Calculated properties

[r2SCAN (on a learned potential's structure, coarse mesh)] Σ19(331) grain boundary in Rh with substitutional F at the loose site: grain boundary segregation energy per defect = -2.47 eV, specific grain-boundary energy = -1.21 J/m2
[r2SCAN (on a learned potential's structure, grain ang: 15, mesh ang: 48, relaxed ang: 11)] a Σ11(332) grain boundary in Rh with C in hole 1: grain boundary segregation energy per defect = -0.14 eV